Calculated properties

HSEsol gives a zinc–zinc defect pair (Zn_{Al}–Zn_{Al}) in alpha-Al2O3 (lowest-energy structure taken separately for each charge) (remark: the supercell may bias an open shell's anisotropy; not checked against measurements) a biaxial strain coefficient of the formation energy, (001) plane, tensile strain positive, charge state q = 0 of -229 meV/%, a minimum ∂E_form/∂ε over orientations, uniaxial tension along [100] with lateral relaxation, charge state 0 of -91 meV/% and a strain derivative of the defect formation energy for uniaxial stress along [100] (tensile strain positive), charge state 0, maximum over defect orientations of -75 meV/%.
r2SCAN+rVV10//rev-vdW-DF2 predicts that Ru(CH2CHCHCH2)(PhEt) adsorbed on Ru(0001) precovered with 10.1 H per nm² (1.59 nm² cell, PhEt: ethylbenzene) (remark: the same calculation in rev-vdW-DF2 missed its lab check on clean surfaces; an adsorbate's ring lies on the surface, and has nearly left its metal; a bond is so stretched that an adsorbate may be little more than its pieces; the search may have missed a lower arrangement of the layer) has a shift in adsorption energy vs. the clean surface (positive if weaker) of 0.72 eV.
r2SCAN on r2SCAN+rVV10 geometries gives an F atom (bonded to C; one of 6 alike) of intact adsorbed hexafluoroacetylacetone (enol) on hydroxylated w-ZnO(0001) with a bridging OH coverage of 5.6 nm⁻² (coverage = 0.92/nm2) (remark: the slab has an unscreened polarization field; a bond of the surface opens) an atoms-in-molecules (AIM) charge on F in the ground state of -0.68 e, a Bader charge on F in the core-hole state, including the charge of the hole of 0.06 e, an increase in the adsorbate's Bader electron population with the core hole (an overestimate of the charge transfer) of 0.12 and a range of initial-state F 1s core-level shifts among like atoms (max − min) of 0.22 eV.
LAK on r2SCAN geometries gives an O atom (bonded to 2 In and 1 Ga; to 1 In and 2 Ga without the defect; 1.95 Å from the defect) at an O vacancy (charge +2; the missing O was bonded to 4 In; nearest metals In at 2.1 Å, In at 2.2 Å, In at 2.2 Å, In at 2.2 Å and Ga at 3.4 Å) in In-Ga-O in the amorphous phase (In:Ga at. ratio 1:1) (remark: such values missed their lab check; a learned potential made the glass) a ¹⁷O quadrupolar coupling constant C_Q of 4.56 MHz.
rev-vdW-DF2 gives atomic Cl adsorbed on Al/Cu-terminated η2-CuAl(001) (axes b < c < a) a ΔE_ZPE upon adsorption of 0.03 eV, a q_Bader(ads) of -0.84 e, an adsorption-induced work function change at a coverage of one adsorbate per 1.23 nm² of 0.48 eV and a highest adsorbate normal-mode frequency (harmonic approximation) of 291 cm^-1.
DFT (r2SCAN) gives an O atom (bonded to 2 In and 3 Zn; 2.72 Å from the defect) at an O vacancy holding two H (charge +2; as one H on metal and a hydroxyl; the missing O was bonded to 1 In and 2 Zn; nearest metals Zn at 1.9 Å, Zn at 2.0 Å, In at 2.2 Å, Zn at 2.7 Å and Zn at 3.1 Å) in amorphous mixed oxide of indium, gallium and zinc in the atomic proportions 5:1:6 (remark: not checked against measurements; a learned potential made the glass; without the cell's charged background, about 0.2 eV higher per unit of positive charge; with the core hole its sign may differ) an initial-state chemical shift of the O 1s binding energy from its mean in the defect-free film of 0.18 eV and an initial-state chemical shift of the O 1s XPS binding energy from the same atom's defect-free value of 0.11 eV.
LAK on r2SCAN geometries predicts that an O atom (bonded to 2 In and 1 Ga; 2.86 Å from the defect) at an O vacancy holding one H (charge +1; as H on metal; the missing O was bonded to 1 In, 1 Ga and 1 Zn; nearest metals Ga at 1.8 Å, Zn at 1.9 Å, In at 2.3 Å, Ga at 3.2 Å and Ga at 3.5 Å) in amorphous mixed oxide of indium, gallium and zinc in the atomic proportions 3:2:1 (remark: such values missed their lab check; a learned potential made the glass) has a ¹⁷O quadrupolar coupling constant C_Q of 4.42 MHz.
G0W0@ωB97X-D3(BJ)//ωB97X-D3(BJ) gives gaseous Co(SiH3)(CO)2 (name: dicarbonyl(silyl)cobalt) (remark: not checked against measurements; a ground state's spin is unsure) an ionisation energy of occupied level 1, counted from the highest, degenerate levels grouped of 8.2 eV, an ionisation energy of occupied level 2, counted from the highest, degenerate levels grouped of 8.4 eV, an ionisation energy of occupied level 3, counted from the highest, degenerate levels grouped of 9.0 eV, an ionisation energy of occupied level 4, counted from the highest, degenerate levels grouped of 9.1 eV, an ionisation energy of occupied level 5, counted from the highest, degenerate levels grouped of 9.2 eV and an ionisation energy of occupied level 6, counted from the highest, degenerate levels grouped of 10.3 eV.
hybrid DFT (HSE06) gives C occupying a lattice site of Si with additional H near the interface between a film of Si3N4 and its Si(001) substrate (3.8 Å from interface 1 on the Si side) (remark: one site in one model; this method missed its lab check) an a_iso (29Si, atom with the most spin, q = 0) of -672.1 MHz.
DFT (r2SCAN) gives an O vacancy near the interface of amorphous La2O3 on amorphous HfO2 (1.3 Å into the amorphous HfO2 from interface 1, at a site bonded to 3 Hf + 1 La) (remark: one site in one model; the glass itself may hold the carrier; the defect moves or rebonds away from this site; a lower structure may be missing; the same calculation in HSE06 missed its lab check) a (+2/0) charge transition level above the a-La2O3 VBM of 3.25 eV.
G0W0@ωB97X-D3(BJ)//ωB97X-D3(BJ) predicts that gaseous ReO2Me (name: methyldioxorhenium) (remark: not checked against measurements) has an ionisation energy of occupied level 7, counted from the highest, degenerate levels grouped of 14.5 eV, an ionisation energy of occupied level 8, counted from the highest, degenerate levels grouped of 15.1 eV, an ionisation energy of occupied level 9, counted from the highest, degenerate levels grouped of 15.9 eV, an ionisation energy of occupied level 10, counted from the highest, degenerate levels grouped of 23.5 eV, an ionisation energy of occupied level 11, counted from the highest, degenerate levels grouped of 28.5 eV and an ionisation energy of occupied level 12, counted from the highest, degenerate levels grouped of 29.3 eV.
r2SCAN molecular dynamics predicts that the recoil ejection of SiF(NH2) from the surface of β-Si3N4(0001) bearing 6.0 NH2/nm² and 6.0 NH/nm², then modified with 0.7 added HF/nm² (13.35 eV recoil of SiF(NH2) as a whole along the outward surface normal, 2 Si-N bonds to the surface, Si 1.57 Å below the highest atom, 1.50 nm² cell, 0 K, single trajectory, departing fragment = kicked atoms plus any ligands still attached, minus any atoms that broke away) (remark: may be off, as the trajectory didn't conserve energy well) has a perpendicular kinetic energy of the ejecting fragment, t = 8.34 fs of 11.03 eV, a perpendicular kinetic energy of the ejecting fragment, t = 17.97 fs of 7.33 eV, a perpendicular kinetic energy of the ejecting fragment, t = 30.47 fs of 3.70 eV, a perpendicular kinetic energy of the ejecting fragment, t = 49.58 fs of 1.33 eV, a perpendicular kinetic energy of the ejecting fragment, t = 79.58 fs of 0.57 eV and a perpendicular kinetic energy of the ejecting fragment, t = 126.02 fs of 0.27 eV.
hybrid DFT (HSE06) predicts that V_O near an interface of Hf0.5Zr0.5O2/SiO2/Si(001) (2.1 Å into the amorphous SiO2 from interface 2, the first interface of SiO2 with Hf0.5Zr0.5O2, at a site bonded to 2 Si, Fermi level at the VBM of Si, against O2 molecules) (remark: one site in one model; includes a wider rearrangement of the stack; not converged with the cell's size; not checked against measurements) has a formation energy (q = +1) of 5.62 eV.
r2SCAN ΔSCF on r2SCAN+rVV10 geometries gives a C atom (in C14H20HfO; bonded to H, 2 C and Hf, and to Mo of the surface) of reacted Hf(MeCp)2Me(OMe) (rearranged) on bare Mo(110) (coverage 0.65 per nm²) (remark: its lab check passed, but had no case like this; other products may be lower) a BE(C 1s) relative to the Fermi edge with single-line experimental calibration of 284.56 eV.
r2SCAN+rVV10 predicts that an In atom (bonded to 3 Cl, and to 2 O of the surface) of intact adsorbed InCl3 on amorphous HfO2 with 6.7 OH per nm² (coverage 0.84 per nm²) (remark: one small patch, and a learned potential made the glass) has a distance from In to its nearest bonded Cl neighbour of 2.40 Å, a d_max(In–Cl) of 2.58 Å, a d_min(In_ads–O_surf) of 2.11 Å, a maximum In–O bond distance to the substrate of 2.17 Å and a vertical offset Δz from the highest non-H atom of the pre-adsorption surface of -0.1 Å.
DFT (r2SCAN) gives interstitial H in zinc-blende AlAs in F-43m (net spin 1 μB at charge 0 and 0 μB at charge -1) (remark: one charge is never the lowest (negative U); such values missed their lab check) a ħΩ (charge 0, 0/-1 configuration coordinate) of 21 meV, a structural relaxation energy of the q = -1 state from the atomic positions of the q = 0 state of 0.85 eV, a Huang–Rhys S of the final charge state -1 after a vertical transition at the geometry of charge state 0 of 35, a ħΩ (charge -1, 0/-1 configuration coordinate) of 24 meV and a luminescence band width at 0 K for capture of an electron by the defect with charge 0 of 0.32 eV.
r2SCAN+rVV10 gives a gain peak (mostly the symmetric C-H stretch of CH2 bonded to two C) in the infrared difference spectrum (after less before, reacting groups only, field normal to the surface, 20 cm-1 line width) of the step O-H* + SiMe3(NC4H8) → O-SiMe2(NC4H8)* + CH4 on low-cristobalite SiO2(101) (single-silanol coverage: 4.9 nm⁻²) (simulation cell of 1.6 nm²) (remark: such values missed their lab check in r2SCAN+rVV10; the product may have lower forms) a harmonic wavenumber of 3049 cm^-1.
harmonic transition-state theory on optB88-vdW//rev-vdW-DF2 gives the reaction Ru(Me-amd)* + H* → Ru* + HMe-amd* on Al/Ru-terminated RuAl(110) (HMe-amd: N,N'-dimethylacetamidine, Me-amd: N,N'-dimethylacetamidinate) (remark: the same calculation in rev-vdW-DF2 missed its lab check on barriers; the saddle is only one stage's, and another may be higher; DFT didn't follow the whole path) a log10(kf/s⁻¹) at 200 °C, per site at unit coverages of -8.3, a log10(kf/s⁻¹) at 300 °C, per site at unit coverages of -4.9, a log10(kf/s⁻¹) at 400 °C, per site at unit coverages of -2.5 and a log10 of the reverse rate constant in s⁻¹ at 300 °C, per site at unit coverages of 3.3.
transition-state theory on r2SCAN+rVV10 predicts that the reaction H* + H* → H2(g) (recombinative desorption) at two bonded surface atoms (Ga-H and P-H) on otherwise clean (110)-oriented GaAs surface (surface supercell of 1.35 nm²) (remark: this method missed its lab check on barriers; a higher saddle may lie on the way) has a log10 k (k in s⁻¹) at 400 °C of 1.1, a log10 k (k in s⁻¹) at 550 °C of 3.3 and a log10 k (k in s⁻¹) at 700 °C of 4.9.
DFT (r2SCAN) gives a phosphorus–yttrium defect pair (P_{Ge}–Y_{Ge}) in α-quartz GeO2 (charge 0, C1 symmetry, local vibrational mode: the 6th highest of 9, in a phonon gap) (remark: its lab check passed, but had no case like this) a Δω_harm (¹⁶O → ¹⁸O at an O site 1.56 Å from the defect P) of -12.6 cm^-1.
DFT (r2SCAN) predicts that a Zn atom (bonded to 4 O; 3.65 Å from the defect) at an O vacancy (charge +2; the missing O was bonded to 2 In and 1 Ga; nearest metals Ga at 2.0 Å, In at 2.4 Å, In at 2.4 Å, Zn at 3.1 Å and Ga at 3.3 Å) in amorphous mixed oxide of indium, gallium and zinc in the atomic proportions 2:1:2 (remark: not checked against measurements; a learned potential made the glass; without the cell's charged background, about 0.2 eV higher per unit of positive charge; with the core hole its sign may differ) has an initial-state chemical shift of the Zn 1s binding energy from its mean in the defect-free film of 0.29 eV and an initial-state chemical shift of the Zn 1s XPS binding energy from the same atom's defect-free value of 0.09 eV.
DFT (r2SCAN) gives an O atom (bonded to 3 Ga; 2.74 Å from the defect) at an O vacancy holding one H (charge -1; as H on metal; the missing O was bonded to 2 In and 2 Ga; nearest metals In at 1.9 Å, Ga at 1.9 Å, Ga at 2.1 Å, In at 2.6 Å and Ga at 3.5 Å) in In-Ga-O in the amorphous phase (In:Ga at. ratio 2:1) (remark: not checked against measurements; a learned potential made the glass; metals trap two of the electrons, and in HSE06 such forms are almost never as stable as charge +1; without the cell's charged background, about 0.2 eV higher per unit of positive charge; with the core hole its sign may differ) an initial-state chemical shift of the O 1s binding energy from its mean in the defect-free film of 0.27 eV and an initial-state chemical shift of the O 1s XPS binding energy from the same atom's defect-free value of -0.15 eV.
DFT (LDA) predicts that a coherent periodic TiO2/HfO2 multilayer in the anatase structure with (100)-oriented layers (2 and 2 cation planes in turn, stress-free, space group Pmna, the ideal anatase cell's axes, single domain at 0 K and fixed strain) (remark: the same calculation in r2SCAN+rVV10 missed its lab check; functionals give different space groups) has a minimum principal static relative permittivity of 20.4, an intermediate principal static relative permittivity of 23.7 and a largest principal static dielectric constant of 81.6.
ωB97M(2) with measured sublimation enthalpies and rev-vdW-DF2's formation energy of the solid predicts that the reaction Ti(CH3)2Cp2(g) + 2/3 Si3H8(g) → TiSi2(s) + 4 CH3CCH(g) + 8/3 H2(g) (remark: the same calculation in ωB97M-V missed its lab check) has a reaction enthalpy at 298 K of 4.92 eV.